DFT results

According to r2SCAN, an ordered alloy with Ge substituting for 1 of 8 Ga atoms in GaAs (F-43m, #216) (F-43m Ga7GeAs8 cell, zero net charge, [111] tensile loading, transverse and shear stresses relaxed) has a shortest Ga–As bond length at peak stress among bonds present in the unstrained crystal of 2.44 Å, a length of the longest original Ga–As bond at the stress maximum of 2.93 Å, a shortest Ge–As bond length at peak stress among bonds present in the unstrained crystal of 2.5 Å and a length of the longest original Ge–As bond at the stress maximum of 2.95 Å.